| compound | space group | system | theory | remark | result |
|---|---|---|---|---|---|
| Fe2Pt2PdNi2 | C2/m | -0.5% uniaxial strain along [001] | DFT (PBEsol) | - | longest Pd bond length in the first coordination shell 2.672 Å; strain averaged over the two transverse directions 0.190 % |
| C6H4BrNO | P21/c | at 4 GPa | rVV10 | - | electron effective mass m* 2.85 m0 |
| Ge₆Si₅C₃ | Cm | -2% uniaxial strain along [001] | AM05 | - | calculated E_gap 0.00 eV |
| BaMgIn₃ | I-4m2 | at 1 GPa | hybrid DFT (HSE06) | - | calculated E_gap 0.00 eV |
| Ac₂SiI₂ | P-3m1 | +2% biaxial strain in the (0001) plane | rev-vdW-DF2 | - | harmonic mean of the directional hole effective masses 0.494 m0; strain energy 5.760 meV atom⁻¹; mean in-plane stress σ∥ (positive = tensile) 1.116 GPa |
| Al₄NP₂As | Pmm2 | - | DFT (PBEsol) | doubtful | electron effective mass m* 0.21 m0 |
| Sr₂Cu₂ZrSe₅ | C2/m | +1.5% uniaxial strain along [010] | DFT (r2SCAN) | - | cell length a 13.52 Å; b lattice parameter 4.106 Å; c lattice constant 9.497 Å; mass density 5.530 g/cm³; mean nearest-neighbour distance 2.576 Å; minimum first-shell distance around Cu 2.405 Å |
| Mo₂Hf₂C₃ | R3m | - | MACE-MPA-0 (machine-learned potential) | - | frequency of the lowest Γ-point optical mode (negative values denote imaginary frequencies) 80.76 cm⁻¹ |
| CCl₃F₃Ge | C2/m | - | HSEsol | doubtful | harmonic mean of the directional hole effective masses 4.644 m0 |
| MgZn₃Hg₂Te₆ | C2 | -1.6% biaxial strain in the (001) plane | hybrid DFT (HSE06) | - | calculated E_gap 1.52 eV |
| Sc₃Ti₃FeBiSb | P-62m | - | SevenNet-0 (machine-learned potential) | - | vt (polycrystal) 2.033 km/s; Debye temperature from elastic wave velocities 249.9 K |
| gallium | R-3m | -1.5% biaxial strain in the (0001) plane | BEEF-vdW | doubtful | strain energy 3.080 meV atom⁻¹ |